First-principles data

r2SCAN, Reuss's bound at 300 K predicts that BeGaBO4 [R-3] has a Reuss bulk modulus at 300 K by r2SCAN of 165.0 GPa.
r2SCAN, Reuss's bound at 300 K predicts that cubic Dy3Mg13 [Pm-3m] has a Reuss bulk modulus at 300 K by r2SCAN of 39.6 GPa.
r2SCAN, Reuss's bound at 300 K gives rhombohedral LuCuO2 [R-3m] a Reuss bulk modulus at 300 K by r2SCAN of 128.9 GPa.
r2SCAN, Reuss's bound at 300 K gives cubic Pm3Pd20P6 [Fm-3m] a Reuss bulk modulus at 300 K by r2SCAN of 150.9 GPa.
r2SCAN, Reuss's bound at 300 K gives AlRhO3 [P63/mmc] a Reuss bulk modulus at 300 K by r2SCAN of 234.9 GPa.
r2SCAN, Reuss's bound at 300 K predicts that orthorhombic HfO2 [Pbcn] has a Reuss bulk modulus at 300 K by r2SCAN of 188.7 GPa. Experiment gives HfO2 (PbCl2 type, Pnma) a bulk modulus of 340 GPa.
r2SCAN+rVV10, Reuss's bound at 300 K gives NaC4 [Immm] a Reuss bulk modulus at 300 K by r2SCAN of 14.1 GPa.
r2SCAN, Reuss's bound at 300 K gives Zn2SiO4-II a Reuss bulk modulus at 300 K by r2SCAN of 147.3 GPa.